Simulation summary

Zn₂Mn₃Cr₄SbS₈ (space group P31m), (10-10) slab by DFT (r2SCAN) => surface energy γ 0.67 J m⁻²
Pa-Ni-Os-Be compound PaNi₂OsBe₂ (space group Cmmm), (201) slab, spin polarization neglected by DFT (LDA) => surface energy γ 2.40 J m⁻²
hafnium tantalum oxide (Hf₃TaO) (space group Pm-3m), (310) slab by DFT (r2SCAN) => surface energy γ 2.21 J m⁻²
Hf2Ta4N3 (space group P42/mnm), (211) surface by DFT (r2SCAN) => surface energy γ 2.52 J m⁻²
ordered In₀.₇₅Ga₀.₂₅N (space group Pmn2₁), (120) slab by DFT (r2SCAN) => surface energy γ 1.60 J m⁻²
sodium copper tantalum oxide (Na₃CuTa₄O₁₂) (space group P4₂/nmc), (110) slab by DFT (r2SCAN) => surface energy γ 1.29 J m⁻²
Zr2W3Si (space group P4332), (221) surface by DFT (r2SCAN) => surface energy γ 2.68 J m⁻²
β-tridymite SiO2 (space group P63/mmc), (0001) surface by DFT (r2SCAN) => surface energy γ 1.77 J m⁻² [measured: SiO2 (phase not stated): mean surface energy = 0.287 J/m² (surface free energy in vacuo)]
tantalum cobalt boride (Ta₃CoB₅) (space group Amm2), (111) slab by DFT (r2SCAN) => surface energy γ 2.72 J m⁻²
TiRhAs (space group Pnma), (112) surface by DFT (r2SCAN) => surface energy γ 1.61 J m⁻²
Y-Ni-Ru-Al compound Y₃Ni₂RuAl₃ (space group P-62m), (21-31) slab, spin polarization neglected by DFT (r2SCAN) => surface energy γ 1.46 J m⁻²
ZrNi2RuBe2 (space group Cmmm), (041) surface, no spin by DFT (r2SCAN) => surface energy γ 2.56 J m⁻²
CdIn₂GeN₄ (space group Pmn2₁), (010) slab by DFT (r2SCAN) => surface energy γ 1.44 J m⁻²
Ta-Nb-W compound TaNb₆W₃ (space group P2₁/m), (20-1) slab by DFT (r2SCAN) => surface energy γ 2.90 J m⁻²
MgZnBe6O8 (space group I-4m2), (116) surface by DFT (r2SCAN) => surface energy γ 1.72 J m⁻²
Co-Ni compound CoNi (space group Pbcm), (021) slab by DFT (r2SCAN) => surface energy γ 2.45 J m⁻²
Y3NiAl3Si2 (space group P-62m), (11-20) surface, no spin by DFT (r2SCAN) => surface energy γ 1.34 J m⁻²
titanium mercury boride (Ti₃Hg₃B₄) (space group P-3m1), (0001) slab by DFT (r2SCAN) => surface energy γ 0.70 J m⁻²
Zr-Ni-Be compound ZrNi₃Be₂ (space group Cmmm), (100) slab, spin polarization neglected by DFT (LDA) => surface energy γ 2.65 J m⁻²
zirconium phosphide (Zr₃P) (space group Pnma), (111) slab by DFT (r2SCAN) => surface energy γ 2.00 J m⁻²
Na3CuTa2Sb2O12 (space group P42/n), (001) surface by DFT (r2SCAN) (remark: may be polar) => surface energy γ 1.06 J m⁻²
Y-Co-Ni-Al compound Y₃CoNi₂Al₃ (space group P-62m), (21-30) slab, spin polarization neglected by DFT (r2SCAN) => surface energy γ 1.56 J m⁻²
hafnium tantalum nitride (HfTa₃N₆) (space group P2₁/m), (20-1) slab by DFT (r2SCAN) => surface energy γ 1.37 J m⁻²
hafnium zinc nitride (Hf₃ZnN) (space group Pm-3m), (110) slab by DFT (r2SCAN) => surface energy γ 2.12 J m⁻²
tantalum gallium nitride (Ta₅Ga₂N) (space group I4/mmm), (217) slab by DFT (r2SCAN) => surface energy γ 1.98 J m⁻²
manganese monoboride (space group I4₁/amd), (110) slab by DFT (r2SCAN) => surface energy γ 2.54 J m⁻²
Zr2Ta2GaB6 (space group P-6m2), (10-13) surface by DFT (r2SCAN) => surface energy γ 2.72 J m⁻²
Ta₂N₃F (space group Amm2), (010) slab by DFT (r2SCAN) => surface energy γ 0.30 J m⁻²
T2-Ta₅SiB₂ (space group I4/mcm), (105) slab by DFT (r2SCAN) => surface energy γ 3.31 J m⁻²
strontium indium oxide (Sr₇In₃O₂) (space group Cmmm), (010) slab by DFT (r2SCAN) => surface energy γ 0.55 J m⁻²
vanadium boride (V₅B₆) (space group Cmmm), (131) slab by DFT (r2SCAN) => surface energy γ 3.22 J m⁻²
BeGa2SnP4 (space group I-42m), (211) surface by DFT (r2SCAN) => surface energy γ 1.05 J m⁻²